## the gas-phase abstraction B(CH3)3 + Cl → B(CH2)(CH3)2 + HCl
ωB97X-D3(BJ) results
length of the newly formed Cl–H bond in the second product: 1.28 Å
Mayer's bond order for the new chlorine-hydrogen bond in the second-listed product: 0.99
Hirshfeld charge on Cl in the second product: -0.13 e